Computed values

compound, system, method, remark, ¹⁷O hyperfine coupling (Axx + Ayy + Azz)/3 [MHz], A_dip(¹⁷O) (A∥ = A_iso + 2A_dip) [MHz], oxygen-17 quadrupole coupling constant (QCC) [MHz], spin density integrated over the atom's Voronoi cell [electrons]
monoclinic HfO2, "Hf monovacancy, charge +1, spin 1/2, about C1 symmetry, nucleus: O with 3 Hf at 2.10 to 2.22 Å and 1 O at 2.19 Å, with the most spin", PBEsol on HSE06 geometries, "a lower, rearranged state exists; the state is in doubt", -19.5, -80.5, -7.51, 0.522
α-quartz SiO2, "C dopant on an O site neighboring a C dopant on a Si site, charge -1, spin 1/2, about C1 symmetry, nucleus: O with 1 C at 1.41 Å and 1 Si at 1.62 Å, 2.45 Å from the atom with the most spin", DD-PBE0 on HSE06 geometries, this charge is never the stable one, -24.1, -3.79, -10.1, 0.024